Formula & Space group & Theory & Remark & Mixing energy relative to Ca3PClBr2 and Ca3PClI2 in the P4/mmm structure [meV/atom] \\
\hline
Ca3PClIBr & No. 47 & PET-OMAD-S (machine-learned potential) & doubtful: the cell and its end members may not have kept one structure & 4.875 \\